With optB88-vdW//r²SCAN+rVV10, we obtain for the reaction O-H* + MoO2(acac)2 → O-MoO2(acac)* + Hacac (MoO2(acac)2 = bis(acetylacetonato)dioxomolybdenum) on amorphous MoO3 with 4.1 OH per nm² (a model of molybdenum's native oxide) (1.46 nm² cell) (remark: not checked against measurements; one patch of a glass that a learned potential made) an adsorbed-product state energy with respect to the isolated reactants of -1.32 eV.
With r2SCAN, we obtain for an In atom (bonded to 5 O; to 6 O without the defect; 2.59 Å from the defect) at an O vacancy (charge 0; the missing O was bonded to 3 In and 1 Ga; nearest metals Ga at 1.4 Å, In at 1.9 Å, In at 2.2 Å, In at 2.6 Å and Ga at 3.4 Å) in glassy InGaZnO4 (remark: not checked against measurements; a learned potential made the glass; with the core hole its sign may differ) an initial-state In 1s core-level binding energy shift relative to the In average in the defect-free film of 0.62 eV and an In 1s binding energy shift in the initial-state approximation, relative to the same atom without the defect of 0.20 eV.
With transition-state theory with Eckart tunneling on ωB97M-V//ωB97X-D3(BJ), we obtain for the gas-phase ligand exchange Si(CH3)3(N(CH3)2) + SiH2Cl2 → SiCl(CH3)3 + SiH2ClN(CH3)2 (remark: not checked against measurements) a log10 of the per-collision reaction probability at 100 °C in the high-pressure limit of -18.6, a log10 of the per-collision reaction probability at 200 °C in the high-pressure limit of -16.3, a log10 of the per-collision reaction probability at 300 °C in the high-pressure limit of -14.7 and a log10 of the per-collision reaction probability at 400 °C in the high-pressure limit of -13.6.
With ωB97X-D3(BJ), we obtain for gaseous MoCl(PMe3)2 (name: chlorobis(trimethylphosphine)molybdenum) a zero-point energy of 6.314 eV.
With PBE0-D3(BJ)//ωB97X-D3(BJ), we obtain for gaseous SbH2(tBu) (name: (tert-butyl)dihydridoantimony) (remark: not checked against measurements; the ion is at best metastable) an EA_adiab of -0.46 eV and an E(neutral) − E(anion) at the anion's equilibrium geometry of 0.66 eV.
Calculations on a freestanding 0.23-nm-thick (112)-oriented thin film of intermetallic Al3Ti (I4/mmm) (D022 structure, 1 atomic layer) with RPBE on rescaled r²SCAN geometries (remark: not checked against measurements) yield an E − E_bulk per atom at 0 K of 1.210 eV atom⁻¹ and an excess energy normalized by the nominal surface area at 0 K of 1.38 J m⁻².
With rev-vdW-DF2, we obtain for Mo(PhEt)2 adsorbed on Mo(110) precovered with 4.6 O per nm² (1.75 nm² cell, PhEt: ethylbenzene) a Bader charge on the adsorbate (net) of -0.42 e, a change in work function due to adsorption of -1.19 eV and a harmonic ν_max of the adsorbate of 3094 cm^-1.
With rev-vdW-DF2//r²SCAN+rVV10, we obtain for the removal of one surface atom as NO(g) on initially bare TiN(100), after replacing 11.2 N per nm² by 2 O each (0.71 nm² cell) (remark: not checked against measurements; a rebuilt layer, which a real surface needn't reach; an upper bound; r2SCAN+rVV10's magnetism here may be an artefact) an E_removal (easiest site found, any ligands from the surface) of 9.35 eV.
With r²SCAN+rVV10, we obtain for the reaction La-O + NH3 → La-NH2 + H-O of one molecule with one La-O bond in LaAlO3 with an amorphous structure (single reaction site picked for a low TS: breaking bond 2.28 Å, first shell of attacked La 6 O, first shell of leaving O 3 La, angles to the bond at leaving atom 103° and 114°) (remark: a learned potential made the glass; other bonds change too; the attacked bond doesn't fully break) a zero-point vibrational energy (ZPVE) correction to the saddle-point energy relative to the free molecule and the gas-free glass of 0.02 eV and a zero-point contribution to the energy of reaction (referenced to the isolated molecule and pristine glass) of 0.10 eV.
With transition-state theory on r²SCAN+rVV10, we obtain for MoCl5 adsorbed on a full inhibitor layer of (dimethylamino)trimethylsilane (bound by SiMe3(NMe2) + H* → SiC3H9* + C2H7N; 2.5 per nm²) on disordered RuO2 layer on Ru(0001), with 3.8 OH per nm² (a model of ruthenium's native oxide) (lateral cell area: 1.57 nm²) (remark: not checked against measurements; one patch of a glass that a learned potential made; with estimated vibrations) an Arrhenius activation energy Ea,des for desorption of the intact molecule, T = 400 °C of 0.57 eV, a log₁₀ of the Arrhenius prefactor for desorption of the intact molecule, in s⁻¹, at 400 °C of 16.8, a log10 of the rate coefficient for molecular desorption in s⁻¹ at 250 °C of 11.3 and a log10 of the rate coefficient for molecular desorption in s⁻¹ at 400 °C of 12.6.
Calculations on the isolated neutral Ti–Ni diatomic system (lowest-lying state found, unrestricted orbitals) with scalar-relativistic r²SCAN yield a net number of unpaired electrons at 0.2 Å of 4, a net number of unpaired electrons at 0.4 Å of 0.00, a net number of unpaired electrons at 0.45 Å of 2, a net number of unpaired electrons at 0.5 Å of 2, a net number of unpaired electrons at 0.6 Å of 2 and a net number of unpaired electrons at 0.7 Å of 2.
Calculations on Ga,Nb-codoped polar orthorhombic Hf0.5Zr0.5O2 (Pca2₁) with 12.5% Ga and 12.5% Nb on the cation sites (stress-free, one Hf12Zr12Ga4Nb4O64 SQS, monodomain, 1 = long axis, 3 = polarization direction with fluorite as the nonpolar reference) with PBEsol (remark: not checked against measurements; uncertain, as one strain is very soft; functionals disagree widely) yield a d33 of -2.1 pm/V.
With B2GP-PLYP-D3(BJ)//ωB97X-D3(BJ), we obtain for the fragmentation of ZrS into zirconium and sulfur atoms in the vapor phase (remark: not checked against measurements; a ground state's spin is unsure; an atom's spin-orbit lowering may be too small) a bond strength (BDE, 0 K) of 5.65 eV.
Calculations on the gas-phase reaction SnH3I → SnH3 + I with a collision-limit estimate on r²SCAN-D4//PBE0-D3(BJ) (remark: not checked against measurements) yield an upper bound on log10(k∞/s⁻¹) at 200 °C of -12.8, an upper bound on log10(k∞/s⁻¹) at 300 °C of -7.8 and an upper bound on log10(k∞/s⁻¹) at 400 °C of -4.3.
With ωB97M-V//ωB97X-D3(BJ), we obtain for the gas-phase ion-pair formation e⁻ + Al(MeCp) → Al⁺ + MeCp⁻ + e⁻ (remark: not checked against measurements) a minimum energy thermochemically required for the reaction at 0 K of 8.06 eV.
Calculations on tetragonal (P42/nmc) HfO2 with Y on 6.25% of the cation sites, compensating vacancies on 1.56% of the O sites and uncompensated vacancies on 1.56% of the O sites (stress-free, one quasi-random Hf30Y2O62 cell) with r²SCAN+rVV10 (remark: not checked against measurements; the tetragonal cell is distorted, and is tetragonal only on average) yield a shortest pseudocubic lattice parameter of 5.074 angstrom, an intermediate edge length of the pseudocubic cell of 5.077 angstrom and a largest pseudocubic lattice parameter of 5.160 angstrom.